Computed values

We ran r²SCAN+SOC on the (110) facet of HfZrMoZn (space group P4mm) (t_film = 9.5 Å) (remark: doubtful: it includes the strain energy of another functional's geometry) and found that its surface energy is 2.01 J/m².

When the (10-10) facet of MgScCu2 (space group P6_3/mmc) (t_film = 11.4 Å) is calculated with DFT-r2SCAN, the average nearest-neighbor distance is 2.536 angstrom, the vertical distance between the film's topmost and bottommost nuclei is 9.719 angstrom and the smallest interatomic separation is 2.356 angstrom.

We ran WC on the (110) facet of MgRuIrGe (space group F-43m) (t_film = 4.3 Å) and found that its electronic DOS in a window of about ±0.2 eV centered on the Fermi energy is 1.437 states/eV per atom.

When a neutral Bi vacancy (VBi) (5-fold site) in BiAt (space group C2/m) (24-atom simulation cell) is calculated with r²SCAN+D3(BJ), the computed largest gap near EF is 0.543 eV and the computed energy gap between occupied and unoccupied states is 0.000 eV.

When a neutral Mo vacancy (VMo) (next to 6 S) in WMo3S6Te2 (space group P-6m2) (36-atom simulation cell) is calculated with r²SCAN+rVV10 (remark: doubtful), the M_tot per cell is 0.225 Bohr magnetons and the highest spin magnetic moment among all atomic sites is 0.051 Bohr magnetons.

We ran PET-MAD-S 1.6 (machine-learned potential) on In4NP2As (space group Cm) and found that its Voigt–Reuss–Hill shear modulus is 32.81 GPa, its VRH Young's modulus is 85.58 GPa, its Voigt-Reuss-Hill Poisson ratio ν_VRH is 0.304, its HV (empirical estimate) is 4.954 GPa, its longitudinal acoustic velocity (polycrystalline average) is 4.641 km s⁻¹ and its polycrystalline shear wave velocity is 2.462 km s⁻¹.

When a neutral P vacancy (VP) (site 3 of 4) in Ta3NbP4 (space group Pmm2) (32-atom simulation cell) is calculated with DFT-HSE06, the electronic DOS in a window of about ±0.4 eV centered on the Fermi energy is 0.217 states/eV per atom.

When a neutral Cd vacancy (VCd) (next to 1 S and 3 Se) in MgCdSSe (space group Pm) (32-atom supercell, elemental reference states) is calculated with DFT-HSE06, the formation energy is 3.85 eV.

When the (100) facet of tetragonal GeO2 (t_film = 4.4 Å) is calculated with HSE06@PBE, the electron affinity χ is 5.56 eV.

We ran DFT-HSE06 on Ni-site In (In_{Ni}) in A15 V3Ni (substituted fraction x = 1/8) and found that its energy of substitution is 1.76 eV.

When Zr2MoCu (space group Fm-3m) is calculated with DFT-r2SCAN, the lattice constant a is 6.595 angstrom.

We ran DFT-HSE06 on Cs-site Rb (RbCs) in CsAuNH3 (space group C2/c) (substituted fraction x = 1/8) and found that its computed largest gap near EF is 0.993 eV and its computed energy gap between occupied and unoccupied states is 0.993 eV.